Calculated properties

When a neutral Se$_\text{Sn}$ center (site 1 of 4) in ZrSn$_4$S$_2$Se$_8$ (P3m1) (supercell size: 45 atoms, reference: pure elements) is calculated with MACE-MPA-0+D3(BJ) (machine-learned potential), the energy of formation is 1.9 eV.
We ran GGA-PBEsol on a neutral V$_\text{Ta}$ center in TaPt (P4/nmm) (32-atom cell, Pt-rich growth conditions) and found that its energy of formation is 2.4 eV.
We ran HSE on a neutral Mo$_\text{Hf}$ center (site 3 of 3) in Hf$_3$MoC$_2$Si$_2$ (P3m1) (supercell size: 32 atoms, reference: pure elements) (remark: doubtful: it includes the strain energy of another functional's geometry) and found that its energy of formation is 1.7 eV.
When a neutral V$_\text{N}$ center (next to 1 Al and 3 Sc) in ordered Sc$_{0.25}$Ga$_{0.375}$Al$_{0.375}$N (Pm) (supercell size: 32 atoms, reference: pure elements) is calculated with r²SCAN, the energy of formation is 4.8 eV.